orthorhombic MgPdZn (space group No. 74) was studied in r2SCAN, where its bare Drude plasma energy equals 6.06 eV, its smallest eigenvalue of the unscreened plasma frequency tensor equals 4.15 eV, its lowest plasmon frequency equals 11.65 eV, its plasmonic FOM (−Re ε/Im ε) at 633 nm equals 0.71, its solar absorptance at zero transmittance equals 30 % and its daylight transmission at 10 nm thickness equals 33 %.

Tl2CuMnCl6 (space group I4/m) was studied in r2SCAN+U, where its effective density of states in the valence band at 300 K equals 2.5e+19 cm⁻³, its spacing between the uppermost valence band and the next one of like spin equals 1.02 eV and its separation of the valence-band edges of the two spin channels equals 0.84 eV.

Within r2SCAN+rVV10, LiTlPbI4 (space group P21/m) is found to have an energy above the ground-state hull of 43 meV/atom, an E_coh of 2.71 eV atom⁻¹, a calculated density of 5.88 g/cm³ and a spin-orbit-corrected formation energy per atom of -0.805 eV atom⁻¹.

tetragonal ZrTi2Ga (space group No. 123) was studied in r2SCAN, where its average QTAIM charge of Zr equals 0.55 e, its average QTAIM charge of Ti equals 0.55 e and its average QTAIM charge of Ga equals -1.65 e.

orthorhombic Ti4Ir3Zn (space group No. 69) was studied in r2SCAN (remark: metallic, and in good metals electrons carry most of the heat), where its K/G equals 3.05, its longitudinal acoustic velocity equals 5.06 km/s, its shear-wave speed c_s equals 2.42 km/s, its Debye velocity equals 2.72 km/s, its characteristic Debye temperature Θ equals 329 K and its minimum lattice thermal conductivity equals 0.91 W/m·K.

Within r2SCAN+rVV10, monoclinic RbPb3Br7 (space group No. 12) is found to have an occupation n_4p per Rb atom of 6.0, a DOS-weighted average of E − E_VBM over occupied Rb 4p states of -9.74 eV, an occupation n_6s per Pb atom of 2.0, a DOS-weighted average of E − E_VBM over occupied Pb 6s states of -6.50 eV, an occupation n_6p per Pb atom of 1.4 and an occupation n_4p per Br atom of 5.4.

Within r2SCAN, rhombohedral PtAl4Si (space group No. 166) is found to have a B_0 of 107 GPa.

trigonal CsLiSeCl6 (space group No. 149) was studied in r2SCAN+rVV10, where its enthalpy of formation equals -1.3 eV atom⁻¹.

orthorhombic Ra2La3Cu2AmO10 (space group No. 38) was studied in r2SCAN+U, where its Am local moment equals 5.35 μ_B.

Within r2SCAN, tetragonal Au2Zn2Sb (space group No. 139) is found to have a real part of the dielectric constant at a wavelength of 633 nm of -12 and an imaginary part of the dielectric constant at a wavelength of 633 nm of 25.

cubic Fe2IrSi (space group No. 216) was studied in r2SCAN, where its V/N equals 12 Å3/atom.

Within r2SCAN, La2Ni2Sb (space group P4/mbm) is found to have a R at λ = 450 nm of 48 %, a R at λ = 550 nm of 53 %, a R at λ = 633 nm of 53 % and a R at λ = 650 nm of 53 %.

orthorhombic ordered In1.5Al0.5F3 (space group No. 71) was studied in r2SCAN, where its enthalpy of formation equals -2.6 eV atom⁻¹.

Within r2SCAN, HfTiSi2 (space group Pmc21) is found to have a bare Drude plasma energy of 2.61 eV, a smallest eigenvalue of the unscreened plasma frequency tensor of 2.55 eV, a lowest plasmon frequency of 18.82 eV, a solar absorptance at zero transmittance of 46 %, a daylight transmission at 10 nm thickness of 28 % and a spectral width of the indefinite-permittivity range of 0.00 eV.

Within r2SCAN with spin–orbit coupling, monoclinic BaAgInP2 (space group No. 12) is found to have a hole-band spin splitting of 0.00 meV, a valence-band spin-splitting coefficient α of 0.00 eV Å, a magnitude of the conduction-band spin splitting of 0.00 meV and a k-linear conduction-band spin-splitting coefficient of 0.00 eV Å.

Ta6NiAl2 (space group P-62m) was studied in r2SCAN, where its imaginary dielectric function ε_2 (interband only) at 0.5 eV equals 40, its imaginary dielectric function ε_2 (interband only) at 0.75 eV equals 27, its imaginary dielectric function ε_2 (interband only) at 1 eV equals 37, its imaginary dielectric function ε_2 (interband only) at 1.25 eV equals 36, its imaginary dielectric function ε_2 (interband only) at 1.5 eV equals 30 and its imaginary dielectric function ε_2 (interband only) at 2 eV equals 25.